- CaY2Sb2 [P4/mbm]: r2SCAN+rVV10 wavelength of the reflectance dip 480 nm, minimum reflectance of the dip 34 %
- ScZn2Al2 [I4/mmm]: r2SCAN wavelength of the reflectance dip 440 nm, minimum reflectance of the dip 56 %
- YZn4 [Cmcm]: r2SCAN wavelength of the reflectance dip 520 nm, minimum reflectance of the dip 41 %
- Hf2Pt9Sb [P4/mmm]: r2SCAN wavelength of the reflectance dip 740 nm, minimum reflectance of the dip 51 %